Calculated properties

- thermal ALD of ScSi on Sc/Si-terminated ScSi(010) (axes c < a < b) from Sc(Me-amd)3, then SiH2Cl2, doses: 10 Pa for 2 s then 100 Pa for 10 s, with 5 s purges, Me-amd: N,N'-dimethylacetamidinate: a mean-field microkinetic model on r²SCAN+rVV10//rev-vdW-DF2 (worse than guessing on published processes) (remark: this model missed its lab check; the model has no silicide that is richer in Si; the model has no sink for the precursor's carbon, so any that stays limits growth; no growth of ScSi, with solid SiC favoured; that may be false, as this functional puts deposition too far uphill) net Sc growth per cycle (100 °C) 0.00 atoms/nm², net Sc growth per cycle (200 °C) 0.00 atoms/nm², net Sc growth per cycle (300 °C) 0.00 atoms/nm², net Sc growth per cycle (400 °C) 0.00 atoms/nm²
- ZrCl4 adsorbed on the ZrAl3(110) surface, D0₂₃ structure, Al-terminated: detailed balance with unit sticking on rev-vdW-DF2 (remark: this method missed its lab check on binding energies) log10 of the desorption rate constant in s⁻¹ (200 °C) -7.7, log10 of the desorption rate constant in s⁻¹ (300 °C) -3.3, log10 of the desorption rate constant in s⁻¹ (400 °C) -0.3
- HCl-modified a-HfO2 (10.0 HCl per nm² added to the bare surface), recoil ejection of HCl from the surface, kick along the outward normal to the group HCl as a whole, which has no covalent bonds to the surface and whose Cl lies 1.31 Å below the highest atom, 1.19 nm² cell at 0 K: DFT (r2SCAN) (remark: not checked against measurements; a learned potential made the glass) frozen-atom removal energy (to take neutral HCl far away with every atom frozen) 0.39 eV
- clean, distorted cubic TaN(100) surface, surface Ta atom (bonded to 5 N, and to C of the adsorbate; 0.5 Å below the adsorbate-free surface's top heavy atom) beside intact adsorbed acetone, coverage 0.65 per nm²: r²SCAN+rVV10 (remark: the thin slab distorts; the surface is metastable, as it has a lower form) shortest bond length Ta-N 2.18 Å, longest bond length Ta-N 2.36 Å, bond length Ta-C (to the adsorbate) 2.29 Å